{"compound": "amorphous In-Ga-Zn-O (In:Ga:Zn = 1:1:2)", "system": "O atom (bonded to 3 In; to 2 In and 1 Zn without the defect; 3.77 Å from the defect) at an O vacancy (charge +2; the missing O was bonded to 1 Ga and 2 Zn; nearest metals Zn at 2.4 Å, Zn at 2.5 Å, Ga at 3.0 Å, Zn at 3.1 Å and Ga at 3.3 Å)", "method": "r2SCAN", "remark": "not checked against measurements; a learned potential made the glass; without the cell's charged background, about 0.2 eV higher per unit of positive charge; with the core hole its sign may differ", "initial-state O 1s binding-energy shift (relative to its element's mean in the defect-free film) [eV]": -0.32, "initial-state O 1s binding-energy shift (relative to the same atom without the defect) [eV]": 0.45}
{"compound": "amorphous Ga-Zn oxide (Ga:Zn = 2:1)", "system": "O atom (bonded to 3 Ga; 2.69 Å from the defect) at an O vacancy (charge +2; the missing O was bonded to 3 Ga; nearest metals Ga at 2.1 Å, Ga at 2.1 Å, Ga at 2.6 Å, Ga at 2.8 Å and Zn at 2.9 Å)", "method": "r2SCAN", "remark": "such values missed their lab check; a learned potential made the glass", "quadrupole coupling C_Q of ¹⁷O [MHz]": 6.28, "field-gradient asymmetry η": 0.44}